First-principles data

formula & symmetry & system & method & remark & result \\
\hline
Ti2NbWCu2 & P4mm & - & DFT (r2SCAN) & - & compression modulus 169 GPa \\
Ba2AgCu & P21/m & - & DFT-LDA & - & average DOS within approximately ±0.2 eV of the Fermi level 0.699 states/eV per atom \\
(110) Zr$_{3}$GaN surface & Cmcm & 9.7 Å thick & hybrid DFT (HSE06) & - & theoretical band-gap energy 0.00 eV \\
YAg7Al5 & C2 & neutral Al-on-Ag antisite (next to 5 Ag, 5 Al and 2 Y), 26-atom cell, from the pure elements & DFT-LDA & doubtful: it includes the strain energy of another functional's geometry & E$_{form}$ 0.30 eV \\
CdZnSSe & Pmn2$_{1}$ & - & PET-OMat-S (machine-learned potential) & - & formation energy per atom -0.69 eV atom⁻¹ \\
(110) Sc$_{4}$AuGa$_{3}$ surface & P4/mmm & 4.7 Å thick & DFT (PBEsol) & - & average DOS within approximately ±0.2 eV of the Fermi level 1.223 states/eV per atom \\
In$_{3}$N$_{2}$As & Cm & neutral nitrogen vacancy (VN) (site 4 of 4), 36-atom supercell, elemental reference states & DFT (PBEsol) & - & E$_{form}$ 1.03 eV \\
Pd$_{6}$CuAl$_{2}$ & Fmmm & - & r²SCAN+D3(BJ)-ATM & - & theoretical band-gap energy 0.00 eV \\
Ta$_{2}$Nb$_{2}$Se$_{3}$S$_{3}$ & Pm & - & DFT (r2SCAN) & - & volume per atom 19.4 Å3/atom \\
Ti$_{2}$Ta$_{2}$AlC$_{3}$ & P3m1 & nitrogen at the carbon position (NC) (site 2 of 6), doped with 16.7% nitrogen & DFT (r2SCAN) & - & cell length a 3.089 Å; unit cell dimension c 23.80 Å; ⟨d⟩ from the doped site to its 6 NNs 2.143 Å; per-atom volume change ΔV/V$_{0}$ -0.678 % \\
BeZn3TeS3 & R3m & - & DFT (r2SCAN) & - & electron band mass 0.27 m0 \\
RuCu$_{2}$O$_{5}$ & C2/m & - & optPBE-vdW & - & average DOS within approximately ±0.4 eV of the Fermi level 0.581 states/eV per atom \\
Sr2AuBi & - & (110) film, about 8 Å thick, with As for the outermost Bi & hybrid DFT (HSE06) & - & electron affinity (EA) 2.60 eV \\
Ru5Rh & - & (100) film, about 12 Å thick ({10-11} on the underlying hexagonal axes), with Co for the outermost Ru & DFT (PBEsol) & - & electron work function 5.06 eV \\
Ca2HgI4 & R-3m & - & DFT-LDA & without LO-TO splitting & highest phonon wavenumber at q = 0 (without LO–TO splitting) 243 cm^-1 \\
RbMgCrF6 & P312 & - & SevenNet-0 (machine-learned potential) & - & shear modulus (VRH average) 13.97 GPa; Hill Young's modulus E$_{H}$ 36.44 GPa; elastic stiffness coefficient c$_{11}$ 69.04 GPa; elastic stiffness coefficient c$_{12}$ 32.73 GPa; elastic stiffness coefficient c$_{13}$ 16.82 GPa; elastic stiffness coefficient c$_{33}$ 33.75 GPa \\
Ti$_{2}$TaNi & P4/mmm & - & hybrid DFT (HSE06) & - & average DOS within approximately ±0.2 eV of the Fermi level 0.523 states/eV per atom; average v$_{F}$ 3.601 10⁵ m/s \\
Cd2P3I & C2/c & (010) surface, 4.6 Å film & optB86b-vdW & doubtful: it includes the strain energy of another functional's geometry & specific surface energy 0.83 J/m² \\
Pb$_{7}$SeTe$_{6}$ & P$\bar{1}$ & neutral lead vacancy (VPb) (site 1 of 4), 28-atom supercell, elemental reference states & TPSS & doubtful: it includes the strain energy of another functional's geometry & E$_{form}$ 1.98 eV \\
(10$\bar{1}$0) Sc$_{2}$InN surface & P6$_{3}$/mmc & 14.0 Å thick & DFT (r2SCAN) & - & average DOS within approximately ±0.2 eV of the Fermi level 0.636 states/eV per atom \\
(110) HgSb$_{2}$ surface & I4$_{1}$/amd & 4.1 Å thick & HSE12s & - & theoretical band-gap energy 0.97 eV \\
Sc2CuSe & Cmcm & (010) surface, 10.5 Å film & HISS & - & average DOS within approximately ±0.2 eV of the Fermi level 0.382 states/eV per atom \\
CrRh$_{7}$ & Fm$\bar{3}$m & - & hybrid DFT (HSE06) & - & average DOS within approximately ±0.4 eV of the Fermi level 0.767 states/eV per atom; spin polarisation near the Fermi level 11.17 %; largest on-site spin moment 3.388 μB \\
LaAuBi & P6$_{3}$/mmc & indium at the gold position (InAu), site fraction 1/12 & DFT (PBEsol) & - & theoretical highest occupied to lowest unoccupied eigenvalue gap 0.000 eV \\